Pb3 S1 Se3 Sn1 [Cm, #8]
functional: DFT-HSE06
formation enthalpy: -0.54 eV per atom

C1 In1 N1 Si1 [P3m1, #156]
functional: PBEsol+D3(BJ)
remark: doubtful: it includes the strain energy of another functional's geometry
formation enthalpy: -0.17 eV per atom

Ruddlesden–Popper Sr3Ti2O7
functional: SevenNet-0+D3(BJ) (machine-learned potential)
formation enthalpy: -3.23 eV per atom

Al1 Ga2 In1 O6 [Cm, #8]
functional: DFT (LDA)
remark: doubtful: it includes the strain energy of another functional's geometry
formation enthalpy: -2.32 eV per atom

C2 Ga1 S1 Ti4 [P-6m2, #187]
functional: AM05
formation enthalpy: -1.07 eV per atom

Bi2 Fe1 [Pnnm, #58]
functional: DFT-PBEsol
remark: doubtful: it relaxed to a cell whose proportions differ from the given one's by over 8%
formation enthalpy: 0.22 eV per atom

Hg1 K2 P2 Rb2 [R-3m, #166]
functional: DFT-PBEsol
formation enthalpy: -0.36 eV per atom

Br2 Cl1 H1 K4 [P2/m, #10]
functional: SevenNet-0 (machine-learned potential)
formation enthalpy: -1.46 eV per atom

Cu1 Ga2 P1 Se2 [I-4m2, #119]
functional: DFT-PBEsol
formation enthalpy: -0.43 eV per atom

N1 Sc1 Ti1 [P-6m2, #187]
functional: r2SCAN-L
formation enthalpy: -1.24 eV per atom

In1 Zn1 [Fd-3m, #227]
functional: DFT (LDA)
formation enthalpy: 0.22 eV per atom

Ti4Si3GeTe4 [I-42m]
functional: vdW-DF3-opt2
remark: doubtful: it relaxed to a cell whose proportions differ from the given one's by over 8%
formation enthalpy: -0.64 eV per atom